First-principles data

rhombohedral Br2KTl in R-3m, no. 166, at the lattice parameters of KTlI2 by DFT-LDA => bulk modulus B0 9 GPa
tetragonal Al4CuNi5 in P4/mmm, no. 123 by GGA-PBEsol => bulk modulus B0 178 GPa
Ti3TaMn4 in Fmmm by PET-OMat-S (machine-learned potential) => bulk modulus B0 181 GPa
monoclinic Hf4In5Pt2 in P2/m, no. 10 by PET-OMAD-S (machine-learned potential) => bulk modulus B0 97 GPa
FeSi2 in Cmce by GGA-PBEsol => bulk modulus B0 195 GPa; vs experiment: bulk modulus 243.5 GPa
trigonal AgF6PtRb in P312, no. 149 by GGA-PBEsol => bulk modulus B0 24 GPa
rhombohedral Cl6LaLi2Rb in R-3, no. 148 by SevenNet-l3i5 (machine-learned potential) => bulk modulus B0 13 GPa
monoclinic CdCu2GeSe2Te2 in C2, no. 5 by MACE-MPA-0 (machine-learned potential) => bulk modulus B0 46 GPa
orthorhombic Ru3Si3V2W in Amm2, no. 38 by PET-OMat-S (machine-learned potential) => bulk modulus B0 217 GPa
orthorhombic Hf3In3Zr2 in Immm, no. 71, at the lattice parameters of Hf3Ti2In3 by r2SCAN meta-GGA => bulk modulus B0 140 GPa
hexagonal vanadium diboride by PET-OMat-S (machine-learned potential) => bulk modulus B0 275 GPa; vs experiment: bulk modulus 322 GPa
RbTlZn2P2 in P-3m1 by GGA-PBEsol => bulk modulus B0 44 GPa
tetragonal H4Mg2Pd in I4/mmm, no. 139 by GGA-PBEsol => bulk modulus B0 79 GPa
hexagonal Au2BaSi in P63/mmc, no. 194, at the lattice parameters of BaNi2Si by r2SCAN meta-GGA => bulk modulus B0 173 GPa
PbHgSe2 in R-3m by PET-OMAD-S (machine-learned potential) => bulk modulus B0 57 GPa
tetragonal Cl2I2MgTl2 in I4/mmm, no. 139, at 1.5 GPa by HSE06 hybrid DFT => bulk modulus B0 29 GPa
MgZrPd2 in P4/mmm by HSE03 (remark: doubtful) => bulk modulus B0 92 GPa
trigonal MoSe6VW in P3m1, no. 156, at the lattice parameters of NbWMoSe6 by rVV10 => bulk modulus B0 42 GPa
orthorhombic AlInPSb in Pmc21, no. 26 by PET-OMAD-S (machine-learned potential) => bulk modulus B0 58 GPa
Ca2CdO3 in Immm by GGA-PBEsol => bulk modulus B0 123 GPa
rhombohedral Ni6Pd in R-3m, no. 166 by EAM (force field) => bulk modulus B0 169 GPa
orthorhombic Au3Co3Mn2 in Pmmm, no. 47, at the lattice parameters of Mn2Pd3Au3 by GGA-PBEsol => bulk modulus B0 88 GPa
rock salt cadmium oxide by DFT-LDA => bulk modulus B0 165 GPa; vs experiment: bulk modulus 148 GPa (halite, static compression)
Ba2PbS3 in P-3m1 by PET-OMAD-S (machine-learned potential) => bulk modulus B0 47 GPa